First-principles data

Q: What does r2SCAN meta-GGA give for ScZn₁₇Al [No. 160]?
A: The ω_p is 4.55 eV, the v_F,rms is 7.60 ×10⁵ m/s, the ρ_0λ product is 19.5 ×10⁻¹⁶ Ω m², the lowest Drude plasma frequency is 4.51 eV, the highest plasma frequency ω_p in any direction is 4.64 eV and the product of bulk resistivity and mean free path (ρ_0λ) along the optimal axis is 19.4 ×10⁻¹⁶ Ω m².